First-principles data

At the rev-vdW-DF2 level, cyclo[CCCH(O)CHCHCH]* on Rh(211) shows a closest O(ads)–Rh(surf) contact of 2.06 Å, a closest C(ads)–Rh(surf) contact of 2.00 Å, an adsorbate O–C bond length of 1.44 Å and a d_max(C-C) within the adsorbate of 1.53 Å.